First-principles data

Within r2SCAN+rVV10, a single aluminum adatom on aluminum (111) with palladium on a quarter of the top-layer lattice sites (remark: this method missed its lab check on metal adatoms; the added element's arrangement is assumed) is found to have an atomic adsorption energy with respect to the isolated atom (negative means binding) of -3.098 eV. A Zn atom (bonded to 4 O; 3.56 Å from the defect) at two interstitial H from a split H2 (charge 0; as one H on metal and a hydroxyl; the metals nearest to either H are Zn at 1.6 Å, Zn at 2.3 Å, Zn at 2.4 Å, Zn at 2.4 Å and Zn at 2.6 Å) in amorphous In-Zn-O with In:Zn = 1:3 was studied in r²SCAN (remark: such values missed their lab check; a learned potential made the glass), where its ⁶⁷Zn NQCC (C_Q) equals -14.5 MHz and its electric-field-gradient (EFG) asymmetry η equals 0.69. Within PBEsol on r2SCAN geometries, a recoiling N atom in GaN (P63mc) (wurtzite structure, bonded to 4 Ga, 192-atom cell at 0 K, kicked about 3° off [000-1], 3° from pointing at a bonded neighbour, on a line that passes 0.1 Å from the Ga atom 1.9 Å ahead, one trajectory after a recoil of 74 eV) (remark: not checked against measurements; the pseudopotentials are a few % off in the closest collision) is found to have an excess potential energy ΔE_pot over the pristine lattice at the trajectory's highest-energy snapshot of 60.33 eV. The reaction O-V(NMe2)3* → O-VH(NMe2)2* + MeN=CH2 (β-hydride elimination; following O-H* + V(NMe2)4 → O-V(NMe2)3* + HNMe2; the grafted V is bonded to one O of the surface) on α-cristobalite SiO2(101) with 4.9 single silanols per nm² (1.63 nm² cell) was studied in r2SCAN+rVV10 (remark: the reference surface isn't in its lowest form), where its net Bader charge of the reacting V atom at the saddle point equals 1.90 e, its net Bader charge of the reacting N atom at the saddle point equals -1.30 e, its net Bader charge of the reacting C atom at the saddle point equals 0.75 e and its net Bader charge of the reacting H atom at the saddle point equals -0.40 e. Within G0W0@ωB97X-D3(BJ)//ωB97X-D3(BJ), gaseous Hf(NMe2)3(OiPr) (name: tris(dimethylamido)(isopropoxo)hafnium) (remark: not checked against measurements) is found to have a negative of the energy of occupied level 19 relative to vacuum, counted from the highest, degenerate levels grouped of 39.3 eV. HCOOH* → COOH* + H* on Mo(321) precovered with 7.2 Cl/nm² (1.11 nm² cell) was studied in harmonic transition-state theory on optB88-vdW//rev-vdW-DF2 (remark: the same calculation in rev-vdW-DF2 missed its lab check on clean surfaces' barriers; the barrier may be too high, as the path starts above the reactants' lowest state), where its common logarithm of the rate constant of the back reaction in s⁻¹ per site, at 300 °C and unit coverages equals 2.6. Within B3LYP-D4/C-PCM, the aqueous cleavage of the B-O bond of B(OH)2-OSi(OH)3 (a cluster model of borosilicate glass) by HF (no further explicit waters, etchant at 1 mol/L, associative path) (remark: this method missed its lab check) is found to have a free energy difference at 25 °C between the two points that fix the ωB97M-V barrier (upper minus lower) of 109.2 kJ mol⁻¹. Within r²SCAN, the (Al_Zr + H_i) complex in ordered Hf0.5Zr0.5O2 (Pc) (net spin 0 μB at charge 0 and 1 μB at charge -1) (remark: one charge is never the lowest (negative U); one charge would lose its carrier to a band; the host also self-traps holes; such values missed their lab check) is found to have a PL FWHM (0 K, hole capture, initial charge -1) of 0.54 eV.